First-principles data

wurtzite BeS
functional: G0W0 from r²SCAN
minimum direct G0W0 band gap (r2SCAN starting point): 6.99 eV
offset of the smallest direct gap above the band gap in G0W0 starting from r2SCAN: 1.58 eV